First-principles data

Compound, Symmetry, System, Method, Unit cell dimension a [Å], Lattice constant b [Å], Cell length c [Å], ρ [g cm⁻³], Average nearest-neighbor distance ⟨dNN⟩ [Å], Minimum first-shell coordination distance d_min of Te [Å]
ordered BeZnS0.5Te1.5, Pmm2, under 0.5 GPa pressure, hybrid DFT (HSE06), 3.999, 4.028, 11.41, 5.093, 2.421, 2.434